Computed values

According to LDA, C6H4BBrO2 [C2/c] (-1.5% biaxial strain in the (001) plane) has a me* of 1.56 m_0.
According to MACE-MPA-0 (machine-learned potential), In4GaAs5 [No. 166] has a formation energy from the elements of -0.04 eV atom⁻¹.
At the PET-OMat-S (machine-learned potential) level, NbPt2Ni [No. 139] (on the lattice of HfPt2Ni) shows an elastic constant C44 of 102.7 GPa, a polycrystalline Poisson's ratio ν (Hill average) of 0.316, a polycrystalline longitudinal sound velocity of 4.567 km/s, a transverse elastic wave velocity in the polycrystal of 2.369 km/s and a Debye temperature (elastic) of 317.3 K.
At the HSE level, Ag3BiSe4 [No. 121] shows a calculated energy band gap of 0.00 eV.
At the HSE level, LuVNO [P4/mmm] shows a total magnetic moment per atom of 0.00 μB per atom.
At the optB88-vdW level, CaMgGa2Al [No. 119] shows a formation energy from the elements of -0.43 eV atom⁻¹.
At the r²SCAN level, In3Ga2N5 [I-4m2] shows a reciprocal of the direction-averaged inverse hole effective mass of 0.146 m_0.
According to HSE, Ti4TaCrC4 [No. 156] has a DOS near EF (about ±0.2 eV) of 0.291 states/eV per atom and a spin polarisation in the vicinity of the Fermi level of 8.43 %.
At the OFR2 level, PtAg [No. 166] shows a DOS near EF (about ±0.2 eV) of 0.692 states/eV per atom and a ⟨vF⟩ of 5.260 10⁵ m/s.
According to r²SCAN, In2Ga3Al2P7 [No. 160] (+1.5% uniaxial strain along [1-100]) has a length of lattice vector c of 67.73 Å, a density of 3.828 g cm⁻³, an average nearest-neighbour interatomic distance of 2.385 Å, a minimum first-shell coordination distance d_min of Ga of 2.350 Å, a distance from Ga to its farthest first-shell neighbor of 2.422 Å and a mean lateral strain ε_lat of -0.353 %.
According to Stillinger-Weber (force field), Zn4SeSTe2 [No. 5] has an average volume per atom of 24.9 Å³/atom.
According to HSE12, LaBr3 [No. 148] has a me* of 1.86 m_0.
At the GGA-PBEsol level, AuAgCu6In4 [No. 156] shows a formation energy from the elements of 0.04 eV atom⁻¹.
According to MACE-MPA-0 (machine-learned potential), Cs2CuIrBr6 [No. 225] has a formation energy from the elements of -0.96 eV atom⁻¹.
According to r²SCAN, Ru4Si3Ge [R3] (+1.2% uniaxial strain along [1-100]) has a total energy per atom referenced to zero strain of 1.634 meV per atom and a stress along the uniaxial loading direction (positive for tension) of 3.247 GPa.
According to r²SCAN, antiperovskite Sr3SnO [Pm-3m] has an average volume per atom of 27.4 Å³/atom.
At the MS1 level, C5H6N2O5 [No. 2] (at 3 GPa) shows a reciprocal of the direction-averaged inverse hole effective mass of 1.955 m_0.
According to WC, Sr2Pd3ZnGe4 [No. 115] (+0.5% uniaxial strain along [001]) has a calculated energy band gap of 0.00 eV.
At the GGA-PBEsol level, Sc5SiSeS3 [Cm] shows an average volume per atom of 18.1 Å³/atom.
According to GGA-PBEsol, MgPbMn2Te4 [No. 160] (remark: not the ground state; without LO-TO splitting) has a highest Γ-point phonon frequency of 247 cm⁻¹.
According to HSE, Al2TiO5 [No. 58] (+2% biaxial strain in the (010) plane) has an average volume per atom of 11.9 Å³/atom.
At the GGA-PBEsol level, Ti2Mn3Au [No. 194] shows a formation energy from the elements of -0.24 eV atom⁻¹.
According to RPA@r²SCAN, SrSiS3 [No. 221] has a formation energy from the elements of -1.10 eV atom⁻¹.
According to GGA-PBEsol, Sc2NAs [R-3m] (remark: without LO-TO splitting) has a highest Γ-point phonon frequency of 444 cm⁻¹.